Computed values

HSE06 predicts that Cr1 Mo1 N1 in No. 129 (at the lattice parameters of NbCrN) has a lowest q = 0 optical phonon frequency ν_opt (minus sign if imaginary) of 85.94 cm-1.
GFN1-xTB (tight binding) gives Ga2 In1 N3 in No. 44 (+1% isotropic strain within the (100) plane) an E(ε) − E(0) of 1.552 meV atom⁻¹ and an average in-plane stress (σ_xx + σ_yy)/2 (tensile > 0) of 1.742 GPa.